First-principles data

Calculations on Ni3Si2 (space group #63) with r²SCAN yield a spin polarisation of the current, negative for the minority spin of 0.00 %, a lowest plasma frequency of any direction of 1.72 eV, a highest plasma frequency of any direction of 2.45 eV, a resistivity times mean free path of 29.6 10⁻¹⁶ Ω m², a resistivity times mean free path, along the best axis of 24.8 10⁻¹⁶ Ω m² and a resistivity times mean free path, along the worst axis of 42.6 10⁻¹⁶ Ω m².

With r²SCAN, we obtain for Hf3Co8Cu (space group R3m) a spin polarisation of the current, negative for the minority spin of 55 %, a lowest plasma frequency of any direction of 2.82 eV, a highest plasma frequency of any direction of 2.82 eV, a resistivity times mean free path of 16.3 10⁻¹⁶ Ω m², a resistivity times mean free path, along the best axis of 16.3 10⁻¹⁶ Ω m² and a resistivity times mean free path, along the worst axis of 16.4 10⁻¹⁶ Ω m².

With r²SCAN, we obtain for Al2Ta (space group #141) a spin polarisation of the current, negative for the minority spin of 0.00 %, a lowest plasma frequency of any direction of 2.56 eV, a highest plasma frequency of any direction of 3.20 eV, a resistivity times mean free path of 25.5 10⁻¹⁶ Ω m², a resistivity times mean free path, along the best axis of 21.9 10⁻¹⁶ Ω m² and a resistivity times mean free path, along the worst axis of 37.4 10⁻¹⁶ Ω m².

With r²SCAN, we obtain for Al3Ir4Li (space group #229) a spin polarisation of the current, negative for the minority spin of 0.00 %, a lowest plasma frequency of any direction of 6.73 eV, a highest plasma frequency of any direction of 6.73 eV, a resistivity times mean free path of 10.7 10⁻¹⁶ Ω m², a resistivity times mean free path, along the best axis of 10.7 10⁻¹⁶ Ω m² and a resistivity times mean free path, along the worst axis of 10.7 10⁻¹⁶ Ω m².

Calculations on Ir3Ge2 (space group #63) with r²SCAN yield a spin polarisation of the current, negative for the minority spin of 0.00 %, a lowest plasma frequency of any direction of 2.06 eV, a highest plasma frequency of any direction of 5.47 eV, a resistivity times mean free path of 21.0 10⁻¹⁶ Ω m², a resistivity times mean free path, along the best axis of 10.1 10⁻¹⁶ Ω m² and a resistivity times mean free path, along the worst axis of 50.7 10⁻¹⁶ Ω m².

With r²SCAN, we obtain for MnRhBe2 (space group Fm-3m) a spin polarisation of the current, negative for the minority spin of -5 %, a lowest plasma frequency of any direction of 6.06 eV, a highest plasma frequency of any direction of 6.06 eV, a resistivity times mean free path of 11.0 10⁻¹⁶ Ω m², a resistivity times mean free path, along the best axis of 11.0 10⁻¹⁶ Ω m² and a resistivity times mean free path, along the worst axis of 11.0 10⁻¹⁶ Ω m².

With r²SCAN, we obtain for ScNdSi (space group #139) a spin polarisation of the current, negative for the minority spin of 59 %.

With r²SCAN+rVV10, we obtain for CuRhZr2 (space group #11) a spin polarisation of the current, negative for the minority spin of 0.00 %, a root-mean-square Fermi velocity of 3.32 10⁵ m/s, a lowest plasma frequency of any direction of 2.83 eV, a resistivity times mean free path of 20.0 10⁻¹⁶ Ω m², a resistivity times mean free path, along the best axis of 17.9 10⁻¹⁶ Ω m² and a resistivity times mean free path, along the worst axis of 21.9 10⁻¹⁶ Ω m².

With r²SCAN, we obtain for Ni3Si (space group Pm-3m) a spin polarisation of the current, negative for the minority spin of 0.00 %, a lowest plasma frequency of any direction of 1.97 eV, a highest plasma frequency of any direction of 1.97 eV, a resistivity times mean free path of 24.0 10⁻¹⁶ Ω m², a resistivity times mean free path, along the best axis of 24.0 10⁻¹⁶ Ω m² and a resistivity times mean free path, along the worst axis of 24.0 10⁻¹⁶ Ω m².

With r²SCAN, we obtain for Al7Cu5Hf (space group #44) a spin polarisation of the current, negative for the minority spin of 0.00 %, a lowest plasma frequency of any direction of 3.42 eV, a highest plasma frequency of any direction of 5.03 eV, a resistivity times mean free path of 19.3 10⁻¹⁶ Ω m², a resistivity times mean free path, along the best axis of 13.5 10⁻¹⁶ Ω m² and a resistivity times mean free path, along the worst axis of 28.4 10⁻¹⁶ Ω m².

Calculations on Zn3Ni4V (space group #139) with r²SCAN yield a spin polarisation of the current, negative for the minority spin of 8 %, a lowest plasma frequency of any direction of 3.09 eV, a highest plasma frequency of any direction of 4.00 eV, a resistivity times mean free path of 13.8 10⁻¹⁶ Ω m², a resistivity times mean free path, along the best axis of 10.2 10⁻¹⁶ Ω m² and a resistivity times mean free path, along the worst axis of 16.7 10⁻¹⁶ Ω m².

With r²SCAN, we obtain for Al5Co6Ge (space group #65) a spin polarisation of the current, negative for the minority spin of 0.00 %, a lowest plasma frequency of any direction of 3.05 eV, a highest plasma frequency of any direction of 5.08 eV, a resistivity times mean free path of 15.9 10⁻¹⁶ Ω m², a resistivity times mean free path, along the best axis of 11.8 10⁻¹⁶ Ω m² and a resistivity times mean free path, along the worst axis of 39.1 10⁻¹⁶ Ω m².